Simulation summary

When strontium calcium molybdenum oxide (SrCaMo2O8) (P-1) (2/2 SL) is calculated with MS-PBEl, the hole eff. mass (directional harmonic avg.) is 2.451 m_0.
When Ca2GeSiN4 (I-4) is calculated with WC (remark: doubtful), the hole eff. mass (directional harmonic avg.) is 1.273 m_0.